Computed values

crystal  symmetry  theory  spin polarisation of the current, negative for the minority spin [%]  lowest plasma frequency of any direction [eV]  highest plasma frequency of any direction [eV]  resistivity times mean free path [10⁻¹⁶ Ω m²]  resistivity times mean free path, along the best axis [10⁻¹⁶ Ω m²]  resistivity times mean free path, along the worst axis [10⁻¹⁶ Ω m²]
CrRh6Ga5  Cmmm  r²SCAN  -41  2.67  3.45  25.4  22.2  29.9
NbFeAl  Cmcm  r²SCAN  0.00  1.80  2.31  20.7  18.2  26.2